Computed values

hydroxylated m-ZrO2(-111) with 4.5 bridging OH/nm², reaction O-H* + Ru(tmm)(CO)3 → O-Ru(CO)3(tmm·H)* (Ru(tmm)(CO)3 = tricarbonyl(trimethylenemethane)ruthenium) at a full inhibitor layer of butanethiol (bound by BuSH + OH* → C4H9S* + H2O; 3.0 per nm²), less one molecule per cell,, simulation cell cross-section 1.33 nm² by r2SCAN+rVV10 (remark: an unconfirmed saddle) => partial charge of the reacting O atom at the transition state from Bader analysis -1.26 e, partial charge of the reacting H atom at the transition state from Bader analysis 0.24 e, partial charge of the reacting Ru atom at the transition state from Bader analysis 0.97 e, partial charge of the reacting C atom at the transition state from Bader analysis -0.24 e
amorphous In-Zn oxide (In:Zn = 1:2), Zn atom (neighbours O at 1.96, 2.00, 2.00 and 2.02 Å; H at 1.76 Å; nearest metal Zn at 2.88 Å; 1.76 Å from the defect) at an O vacancy holding two H (charge +1; as two H on metals; the missing O was bonded to 2 In and 2 Zn; nearest metals Zn at 1.9 Å, In at 2.1 Å, In at 2.3 Å, Zn at 3.0 Å and Zn at 3.4 Å) by HSE06 on r2SCAN geometries (remark: a learned potential made the glass; this form is never the stable one in HSE06) => s-projected atomic spin population (PAW sphere) -0.008 electrons, α minus β p-electron population in the atom's PAW sphere 0.000 electrons, spin-up minus spin-down d occupation in the atom's PAW sphere 0.065 electrons
a-InGaZnO4 obtained at a quenching rate of 270 K ps⁻¹, O atom (bonded to 1 Ga and 2 Zn at 1.84 to 1.92 Å), quenched structure 1, no defects by DFT (r2SCAN) (remark: such values missed their lab check; a learned potential made the glass) => nuclear quadrupole coupling constant C_Q of ¹⁷O 4.81 MHz, EFG tensor asymmetry 0.61
gas-phase dissociative electron attachment e⁻ + GaMe(tBu) → GaMe + tBu⁻ by r2SCAN-D4//ωB97X-D3(BJ) (remark: not checked against measurements) => thermochemical threshold at 0 K 1.16 eV
reactant complex of the gas-phase ligand exchange Pt(acac)2 + Zn(C2H5)2 → Pt(C2H5)(acac) + Zn(C2H5)(acac), singlet; acac: acetylacetonate by PBE0-D3(BJ)//ωB97X-D3(BJ) (remark: not checked against measurements) => 298 K enthalpy referenced to the isolated reactants -50.5 kJ mol⁻¹
gas-phase dissociative ionization e⁻ + RhMeF → RhMe⁺ + F + 2 e⁻ by PBE0-D3(BJ)//ωB97X-D3(BJ) (remark: not checked against measurements) => thermochemical threshold at 0 K 11.62 eV
bare Ru(0001), inhibitor layer of butanethiol (bound by BuSH → C4H9S* + ½ H2), 1.57 nm² cell by RPBE//r2SCAN+rVV10 (remark: r2SCAN+rVV10 missed its lab check on layers' densities and losses) => saturation coverage, until sites run out or further molecules gain over 2.0 eV less than the first 5.7 molecules per nm²
gaseous LaCl3(OH2), name: aquatrichlorolanthanum by ωB97X-D3(BJ) => shortest La–Cl bond length (central atom to ligand) 2.610 Å, largest La–Cl separation between centre and ligand 2.627 Å, R_La–O 2.544 Å, minimum bond angle θ(Cl–La–Cl) 119 degrees, widest angle at lanthanum between two La–Cl bonds 121 degrees, smallest ∠(Cl–La–O) 82 degrees
amorphous In-Ga-Zn oxide (In:Ga:Zn = 4:2:3), In atom (bonded to 5 O; 3.22 Å from the defect) at interstitial H (charge -1; as H on metal; nearest metals Zn at 1.6 Å, Zn at 2.0 Å, Ga at 2.5 Å, In at 3.2 Å and In at 3.2 Å) by DFT (r2SCAN) (remark: such values missed their lab check, which had only other elements; a learned potential made the glass; usually not the lowest form at this charge) => indium-115 quadrupolar coupling C_Q -133 MHz, EFG tensor asymmetry 0.58
zinc-blende GaP (F-43m), O on P's site next to Zn on Ga's site, net spin 0 μB at charge 0 and 1 μB at charge -1 by DD-r2SCAN (remark: one charge is never the lowest (negative U)) => ΔQ in the one-dimensional configuration coordinate diagram (0/-1) 7.29 amu^½ Å, maximum atomic displacement between charge states 0 and -1 0.74 Å
SiGe:Sn (F-43m, N_Sn = 2.2×10²⁰ cm⁻³, 0.926% of Ge sites), ordered alloy, periodic dopants in charge state q = 0, undoped lattice parameters from r2SCAN, w/o SOC by LAK on r2SCAN geometries (remark: not checked against measurements) => cell volume times rms matrix element of the dopant potential between conduction states separated by 0.38 Å⁻¹ and lying 0.00 eV from the band edge 17 eV Å³
amorphous In-Ga-Zn-O (In:Ga:Zn = 3:2:1), O atom (bonded to 2 In and 1 Ga; 3.44 Å from the defect) at interstitial H (charge -1; as H on metal; nearest metals Ga at 1.6 Å, In at 2.5 Å, In at 2.7 Å, Ga at 3.2 Å and Ga at 3.3 Å) by DFT (r2SCAN) (remark: not checked against measurements; a learned potential made the glass; usually not the lowest form at this charge; includes a lasting rearrangement of the glass; without the cell's charged background, about 0.2 eV higher per unit of positive charge; with the core hole its sign may differ) => O 1s BE shift (initial state only) vs. mean O BE of the defect-free film 0.03 eV, O 1s binding energy shift without final-state effects, relative to the same atom in the absence of the defect 0.14 eV
hydroxylated wurtzite ZnO(0001) surface with a bridging OH density of 5.6 nm⁻², reaction O-H* + Sn(OMe)4 → O-Sn(OMe)3* + MeOH (first ligand exchange), periodic surface cell, 1.08 nm² by r2SCAN+rVV10 (remark: not checked against measurements; the polar slab has an unscreened field) => overall reaction energy, from separated reactants to separated products -1.97 eV, overall reaction energy at the best site found, separated reactants to separated products -2.14 eV, ΔE_rxn from the separated reactants to the adsorbed products, prior to desorption -2.71 eV, energy cost of desorbing the gaseous product from the surface 0.74 eV
zero-bias junction of w-Al0.67Sc0.33N(0001) with Ti-terminated TiN(111) on both sides, 8 cation planes thick, ordered alloy with zigzag chains of the rarer cation, rock-salt TiN strained to fit the film, abrupt single-domain model, with 1 N added for each outermost cation at its top interface, polarized toward the top interface by PBEsol with a finer k-mesh on r2SCAN+rVV10 geometries (remark: not checked against measurements; the electrode is strained by up to 5.6%; includes any change in the interface's reconstruction) => energy of the N-enriched interface relative to the stoichiometric one (N2 reservoir at 0 K, no corrections) -2.46 eV per N added
the gas-phase ligand exchange RhCl(PF3)2 + SiH3N(CH3)2 → Rh(N(CH3)2)(PF3)2 + SiH3Cl by PW6B95-D3(BJ)//ωB97X-D3(BJ) (remark: not checked against measurements) => ΔH of reaction at 298 K 24.6 kJ mol⁻¹
beta-Ga2O3 (C2/m), Al on Ga's site next to interstitial O, charge -1, spin 1/2, on the Ga site with 6 O at a mean 2.00 Å, about C1 symmetry, nucleus: Al with 6 O at 1.81 to 2.02 Å, part of the defect, 3.47 Å from the atom with the most spin by hybrid DFT (HSE06) (remark: this charge is never the stable one; the isotropic part lacks core polarization) => smallest-magnitude principal value of the ²⁷Al hyperfine tensor -0.75 MHz, principal ²⁷Al hyperfine coupling of second-largest magnitude -3.45 MHz, aluminum-27 A-tensor principal value with the largest magnitude -3.84 MHz
formation of Co(TMEDA)Cl* and Al(CH3)2Cl* from Co(TMEDA)Cl2* and Al(CH3)2* over Al/Co-terminated CoAl(110), tmeda: tetramethylethylenediamine by harmonic transition-state theory on r2SCAN+rVV10//rev-vdW-DF2 (remark: the same calculation in rev-vdW-DF2 missed its lab check on barriers; the energy of spin polarization is rev-vdW-DF2's; may be too high, as its change with spin is borrowed; only an estimate, as no saddle converged; the slab's lower magnetic state isn't used) => log10 of the forward rate constant in s⁻¹ at 200 °C, per site at unit coverages 11.0, log10 of the forward rate constant in s⁻¹ at 300 °C, per site at unit coverages 10.9, log10 of the forward rate constant in s⁻¹ at 400 °C, per site at unit coverages 10.8, base-10 logarithm of the per-site reverse rate constant in s⁻¹ at 300 °C and unit coverages 4.2
sinoite (Si2ON2), Cl replacing N by DFT (r2SCAN) => Q_Bader(Cl), q = +2 -0.83 e, Q_Bader(Cl), q = 0 -0.81 e, Q_Bader(Cl), q = -1 -0.75 e, Q_Bader(Cl), q = -2 -0.75 e
amorphous In-Zn oxide (In:Zn = 1:5), O atom (bonded to 2 In and 2 Zn at 2.08 to 2.21 Å), defect-free, quenched sample 1 by LAK on r2SCAN geometries (remark: such values missed their lab check; a learned potential made the glass) => nuclear quadrupole coupling constant C_Q of ¹⁷O 3.26 MHz
the gas-phase reaction AlMeCl2(PMe3) → AlMeCl2 + PMe3 by ωB97M-V//PBE0-D3(BJ) (remark: this method missed its lab check) => BDE_298 121.7 kJ mol⁻¹, reaction Gibbs free energy at 298 K and 1 bar 75 kJ mol⁻¹, reaction Gibbs free energy at 500 K and 1 bar 41 kJ mol⁻¹, reaction Gibbs free energy at 700 K and 1 bar 7 kJ mol⁻¹
pristine (101) face of TiO2 in the anatase structure, ordered monolayer of the amine C6H7N (R-NH2 → RNH2*, R = phenyl) by r2SCAN+rVV10 on rev-vdW-DF2 geometries (remark: not checked against measurements; a small difference, which magnifies errors) => ΔE per added molecule (2.58 → 3.45 molecules/nm², ΔE < 0 favorable) -1.4 eV, ΔE per added molecule (3.45 → 5.17 molecules/nm², ΔE < 0 favorable) -0.5 eV
(0001)-oriented β-Si3N4 covered by NH2 and NH species at respective areal densities of 6.0 and 6.0 per nm², etch step (*N)ZrF3 + HF(g) → *NH + ZrF4(g) (HF breaking the last Zr-N back bond; once the site has reacted with 2 HF; Zr in place of the reacting Si atom; the site also has a dative bond to *NH2), supercell cross-section 1.50 nm² by rev-vdW-DF2//r2SCAN+rVV10 (remark: not checked against measurements) => energy of the separated products relative to the separated reactants 0.17 eV, ΔE (separated reactants → adsorbed products) -1.45 eV, energy required to desorb the volatile reaction product 1.62 eV
the gas-phase dissociative ionization e⁻ + TaF(NH2) → TaF⁺ + NH2 + 2 e⁻ by ωB97M-V//ωB97X-D3(BJ) (remark: not checked against measurements; a ground state's spin is unsure) => thermochemical threshold at 0 K 12.24 eV
Ag adatom on a free-standing 1T-PtS2 monolayer with a nearest-neighbour S divacancy across the layer, one vacancy in the top and one in the bottom face by rev-vdW-DF2 on r2SCAN+rVV10 geometries (remark: the same calculation in r2SCAN+rVV10 missed its lab check; the empty opening is metastable) => E_bind at the most favourable binding site, free-atom reference, positive when bound 2.59 eV, ΔE_TS for atom permeation, referenced to the gas-phase atom -0.81 eV, energy change from an adatom on the pristine sheet to the most stable site -1.47 eV, E_TS for penetration vs. adatom on the pristine sheet 0.31 eV
2-atom Ru cluster on bare NiSi(010), in the setting Pnma, whose b is the shortest axis, lowest-energy configuration found, surface reaction allowed by r2SCAN+rVV10 (remark: it reacts with the surface, and a lower structure may well be missing; the thin slab distorts; the surface is metastable, as it has a lower form) => shortest Ru-Ru distance in the cluster 2.95 Å, nearest-neighbour distance to surface Si 2.28 Å, Bader net charge on the supported cluster (positive = electron-deficient) -1.66 e, m_s of the cluster (Hirshfeld, net) 0.0 Bohr magnetons, E_adh (vs. isolated cluster at its as-adsorbed geometry, positive if bound) 12.54 eV
Cl⁺ fragment ion production via e⁻ + TiCl2(NH2) → TiCl(NH2) + Cl⁺ + 2e⁻ in the gas phase by ωB97M-V//ωB97X-D3(BJ) (remark: not checked against measurements) => thermochemical threshold at 0 K 17.76 eV
low-cristobalite SiO2(101) surface with 4.9 F per 100 Å², etch step (*O)2SiF2 + CHF3(g) → (*O)SiF3 + *OCHF2 (CHF3 breaking the Si-O back bond; once the site has reacted with 1 HF), supercell cross-section 1.63 nm² by transition-state theory on rev-vdW-DF2//r2SCAN+rVV10 (remark: r2SCAN+rVV10 missed its lab check on barriers) => decadic logarithm of the barrier-crossing frequency per vacant site in s⁻¹ from the gas at 1 Torr and 25 °C -38.9, decadic logarithm of the barrier-crossing frequency per vacant site in s⁻¹ from the gas at 1 Torr and 250 °C -21.6, decadic logarithm of the barrier-crossing frequency per vacant site in s⁻¹ from the gas at 1 Torr and 600 °C -12.2, log10(k/s⁻¹) for barrier crossing from the adsorbed state at 25 °C -31.2, log10(k/s⁻¹) for barrier crossing from the adsorbed state at 250 °C -12.8
wurtzite Al0.67Sc0.33N with substitutional Zn on 6.25% of cations, charge-compensated by N vacancies on 2.08% of the N sublattice, stress-free, Al29Sc16Zn3N47 SQS supercell, one configuration by r2SCAN+rVV10 => average effective coordination number of N 3.8, d_mean(N), bond length 1.948 Å
organosilicate glass (SiCOH) with one methyl group to each Si (modelled as Si22C22O33H66), reaction Si-CH3 + HF → Si-F + CH4 of one molecule with one Si-CH3 bond, at one 1.84 Å bond picked as typical, with the attacked Si bonded to 3 O and 1 C, and the leaving C to 3 H and 1 Si at angles of 110°, 111° and 113° to the bond by rev-vdW-DF2 on r2SCAN+rVV10 geometries (remark: not checked against measurements; the glass is a bond-switching model) => relative energy ΔE of the reactant complex (free gas + empty glass = 0) -0.49 eV
zircon-type HfSiO4, B diffusing interstitially, path: the lowest for long-range travel along one line, charge +3 by DFT (PBEsol) (remark: not checked against measurements) => activation energy for migration 0.56 eV, migration volume (positive if pressure raises the barrier) 1.6 Å^3, rate of change of the diffusion barrier with equibiaxial tensile strain in the (001) plane -49 meV/%, min. dE_m/dε over orientations (uniaxial stress ∥ [100], tensile ε > 0) -32 meV/%, largest (most positive) strain coefficient of the migration energy among orientations, under uniaxial tension along [100] -15 meV/%
wz-AlN:Ca,Ta with 33.3% Ca and 16.7% Ta as percentages of all cation sites, stress-free, Al24Ca16Ta8N48 SQS supercell, one configuration by r2SCAN+rVV10 => mean Z*_⊥(Al), perpendicular to c 2.72 e, average cc component of the Born effective charge tensor of Al 2.76 e, mean Z*_⊥(Ta), perpendicular to c 3.94 e, average cc component of the Born effective charge tensor of Ta 4.10 e, mean Z*_⊥(Ca), perpendicular to c 2.16 e, average cc component of the Born effective charge tensor of Ca 2.28 e
silyl-transfer reaction NbF5 + SiH2Cl2 → Nb(SiHCl2)F4 + HF in the gas phase by ωB97X-D3(BJ) => length of the reacting Nb–F bond in the first reactant 1.87 Å, Mayer bond order (MBO) of the reactive Nb–F bond in the first reactant 0.93, Nb Hirshfeld charge (first reactant) 1.16 e, d(H–Si) of the reacting bond in the second reactant 1.47 Å, BO_Mayer(H–Si) of the reacting bond in reactant 2 0.94